First-principles data

Formula; Space group; Functional; Result
La₂MgBi₅; No. 65; r2SCAN+rVV10; "interband part of Im ε(ω) at a photon energy of 0.5 eV 101; interband part of Im ε(ω) at a photon energy of 0.75 eV 56; interband part of Im ε(ω) at a photon energy of 1 eV 38; interband part of Im ε(ω) at a photon energy of 1.25 eV 28; interband part of Im ε(ω) at a photon energy of 1.5 eV 25; interband part of Im ε(ω) at a photon energy of 2 eV 22"
Y₃Te₂Se₂; No. 12; r2SCAN+rVV10; "interband part of Im ε(ω) at a photon energy of 3 eV 6.0; interband part of Im ε(ω) at a photon energy of 5 eV 7.6"
MoCrGa; No. 107; DFT-r2SCAN; "interband part of Im ε(ω) at a photon energy of 3 eV 24; interband part of Im ε(ω) at a photon energy of 5 eV 11"
TiNbSn₂Sb₂; No. 99; DFT-r2SCAN; "interband part of Im ε(ω) at a photon energy of 0.5 eV 36; interband part of Im ε(ω) at a photon energy of 0.75 eV 20; interband part of Im ε(ω) at a photon energy of 1 eV 18; interband part of Im ε(ω) at a photon energy of 1.25 eV 14; interband part of Im ε(ω) at a photon energy of 1.5 eV 17; interband part of Im ε(ω) at a photon energy of 2 eV 23"
Hf₃RhZn₂; No. 123; DFT-r2SCAN; "interband part of Im ε(ω) at a photon energy of 3 eV 11; interband part of Im ε(ω) at a photon energy of 5 eV 9.9"
TaNb₂Ru; No. 123; DFT-r2SCAN; "interband part of Im ε(ω) at a photon energy of 3 eV 20; interband part of Im ε(ω) at a photon energy of 5 eV 15"
Ca₃Rh₉Sn₃Si₂; No. 189; DFT-r2SCAN; "interband part of Im ε(ω) at a photon energy of 0.5 eV 68; interband part of Im ε(ω) at a photon energy of 0.75 eV 29; interband part of Im ε(ω) at a photon energy of 1 eV 28; interband part of Im ε(ω) at a photon energy of 1.25 eV 31; interband part of Im ε(ω) at a photon energy of 1.5 eV 24; interband part of Im ε(ω) at a photon energy of 2 eV 19"
NiZnGe; No. 139; DFT-r2SCAN; "interband part of Im ε(ω) at a photon energy of 0.5 eV 47; interband part of Im ε(ω) at a photon energy of 0.75 eV 25; interband part of Im ε(ω) at a photon energy of 1 eV 18; interband part of Im ε(ω) at a photon energy of 1.25 eV 16; interband part of Im ε(ω) at a photon energy of 1.5 eV 23; interband part of Im ε(ω) at a photon energy of 2 eV 18"
ScPd4In; C2/m; DFT-r2SCAN; "interband part of Im ε(ω) at a photon energy of 0.5 eV 31; interband part of Im ε(ω) at a photon energy of 0.75 eV 45; interband part of Im ε(ω) at a photon energy of 1 eV 33; interband part of Im ε(ω) at a photon energy of 1.25 eV 28; interband part of Im ε(ω) at a photon energy of 1.5 eV 27; interband part of Im ε(ω) at a photon energy of 2 eV 19"
Hf₄AgN₂; No. 63; DFT-r2SCAN; "interband part of Im ε(ω) at a photon energy of 3 eV 11; interband part of Im ε(ω) at a photon energy of 5 eV 7.0"
Hf5TiIn2; I4/mmm; DFT-r2SCAN; "interband part of Im ε(ω) at a photon energy of 0.5 eV 45; interband part of Im ε(ω) at a photon energy of 0.75 eV 26; interband part of Im ε(ω) at a photon energy of 1 eV 25; interband part of Im ε(ω) at a photon energy of 1.25 eV 27; interband part of Im ε(ω) at a photon energy of 1.5 eV 30; interband part of Im ε(ω) at a photon energy of 2 eV 23"
Y6Zn23C; Fm-3m; DFT-r2SCAN; "interband part of Im ε(ω) at a photon energy of 3 eV 18; interband part of Im ε(ω) at a photon energy of 5 eV 5.6"
LaAu₂Sn; No. 225; DFT-r2SCAN; "interband part of Im ε(ω) at a photon energy of 0.5 eV 49; interband part of Im ε(ω) at a photon energy of 0.75 eV 44; interband part of Im ε(ω) at a photon energy of 1 eV 44; interband part of Im ε(ω) at a photon energy of 1.25 eV 37; interband part of Im ε(ω) at a photon energy of 1.5 eV 16; interband part of Im ε(ω) at a photon energy of 2 eV 9.9"
YIr₂PdB; No. 123; DFT-r2SCAN; "interband part of Im ε(ω) at a photon energy of 3 eV 18; interband part of Im ε(ω) at a photon energy of 5 eV 9.1"
ordered Sn₂Se₀.₅S₂.₅; No. 12; r2SCAN+rVV10; "interband part of Im ε(ω) at a photon energy of 0.5 eV 21; interband part of Im ε(ω) at a photon energy of 0.75 eV 18; interband part of Im ε(ω) at a photon energy of 1 eV 8.4; interband part of Im ε(ω) at a photon energy of 1.25 eV 6.8; interband part of Im ε(ω) at a photon energy of 1.5 eV 6.0; interband part of Im ε(ω) at a photon energy of 2 eV 6.7"
Ni₂Cu₃; No. 166; DFT-r2SCAN; "interband part of Im ε(ω) at a photon energy of 0.5 eV 62; interband part of Im ε(ω) at a photon energy of 0.75 eV 44; interband part of Im ε(ω) at a photon energy of 1 eV 34; interband part of Im ε(ω) at a photon energy of 1.25 eV 31; interband part of Im ε(ω) at a photon energy of 1.5 eV 24; interband part of Im ε(ω) at a photon energy of 2 eV 16"
ScGa₂Ge; No. 123; DFT-r2SCAN; "interband part of Im ε(ω) at a photon energy of 0.5 eV 84; interband part of Im ε(ω) at a photon energy of 0.75 eV 81; interband part of Im ε(ω) at a photon energy of 1 eV 56; interband part of Im ε(ω) at a photon energy of 1.25 eV 35; interband part of Im ε(ω) at a photon energy of 1.5 eV 28; interband part of Im ε(ω) at a photon energy of 2 eV 27"
BaAgAl; P21/c; DFT-r2SCAN; "interband part of Im ε(ω) at a photon energy of 3 eV 8.7; interband part of Im ε(ω) at a photon energy of 5 eV 3.6"
LaPt₄Zn; No. 216; DFT-r2SCAN; "interband part of Im ε(ω) at a photon energy of 0.5 eV 50; interband part of Im ε(ω) at a photon energy of 0.75 eV 20; interband part of Im ε(ω) at a photon energy of 1 eV 50; interband part of Im ε(ω) at a photon energy of 1.25 eV 36; interband part of Im ε(ω) at a photon energy of 1.5 eV 25; interband part of Im ε(ω) at a photon energy of 2 eV 24"
Au2SbTe; R3m; DFT-r2SCAN; "interband part of Im ε(ω) at a photon energy of 3 eV 9.5; interband part of Im ε(ω) at a photon energy of 5 eV 3.7"
C14 zirconium dialuminide; No. 194; DFT-r2SCAN; "interband part of Im ε(ω) at a photon energy of 0.5 eV 57; interband part of Im ε(ω) at a photon energy of 0.75 eV 43; interband part of Im ε(ω) at a photon energy of 1 eV 40; interband part of Im ε(ω) at a photon energy of 1.25 eV 41; interband part of Im ε(ω) at a photon energy of 1.5 eV 29; interband part of Im ε(ω) at a photon energy of 2 eV 24"
YZrAu₂; No. 38; DFT-r2SCAN; "interband part of Im ε(ω) at a photon energy of 0.5 eV 65; interband part of Im ε(ω) at a photon energy of 0.75 eV 49; interband part of Im ε(ω) at a photon energy of 1 eV 36; interband part of Im ε(ω) at a photon energy of 1.25 eV 28; interband part of Im ε(ω) at a photon energy of 1.5 eV 23; interband part of Im ε(ω) at a photon energy of 2 eV 16"
Zr₆RuBi₂; No. 189; DFT-r2SCAN; "interband part of Im ε(ω) at a photon energy of 3 eV 15; interband part of Im ε(ω) at a photon energy of 5 eV 11"
Sc2Pd3Au3; R32; DFT-r2SCAN; "interband part of Im ε(ω) at a photon energy of 3 eV 15; interband part of Im ε(ω) at a photon energy of 5 eV 8.5"